Computed values

## orthorhombic Li2Pd3Pt9Cd2 in Fmm2, no. 42
PET-OMat-S (machine-learned potential) results
compression modulus: 167 GPa

## monoclinic YScIn2N4 (010) in Cm, no. 8, 5.0 Å slab
GGA-PBE results
E_vac − EF: 4.0 eV

## rhombohedral In2GaAlO6 in R3, no. 146, neutral Al vacancy, 40-atom cell, μi = μi(pure element)
MACE-MPA-0 (machine-learned potential) results
energy of formation: 11.3 eV

## cubic SiP2
PBEsol+D3(BJ) results
DOS within ~0.4 eV of EF: 0.141 states/eV per atom

## Fe2Ni in P-3m1, (10-10) surface, 16.8 Å film
PW91 results
magnetization M: 1.9 Bohr magnetons per atom

## monoclinic In3GaScAlN6 in Cm, no. 8
MACE-MPA-0 (machine-learned potential) results
ΔHf: -0.5 eV/atom

## tetragonal CaPd2Ge2 in I4/mmm, no. 139
GGA-PBE results
V/N: 19 Å^3/atom

## InGa2As3 in Imm2, (010) surface, 12.5 Å film
PBE+D3 results
remark: doubtful: it includes the strain energy of another functional's geometry
surface formation energy: 0.8 J/m²